Simulation summary

r²SCAN run on tetragonal diplatinum silicide (Pt2Si) in I4/mmm, (112) surface finished: surface energy = 1.5 J m-2
r²SCAN run on hexagonal Th6RuSb2 in P-62m finished: heat of formation = -0.7 eV/atom
QSGW run on orthorhombic MgSiSeS2 in Cmc21 finished: minimum direct band gap (QSGW) = 4.48 eV
r²SCAN run on MnU4N8 in P4/mmm finished: heat of formation = -1.5 eV/atom
r²SCAN run on tetragonal CsRh4GeSiAs in P4/mmm finished: bulk modulus K = 63 GPa
r²SCAN run on orthorhombic PrPdGa2 in Cmcm finished: bulk modulus K = 94 GPa
LDA run on tetragonal Ti2GaGe in P4/mmm finished: heat of formation = -0.5 eV/atom
r²SCAN run on tetragonal W7Tc2Si in P4/mmm, element: Si finished: γ (most stable face and termination) = 2.17 J m-2, work function of the most stable termination of the lowest-energy surface = 4.88 eV, exposed Si fraction on the most stable surface (top view) = 40 %